Simulation summary

[r²SCAN+rVV10] Cd3Zn2TeSe4 in #44: ΔE(VB1–VB2) = 0.40 eV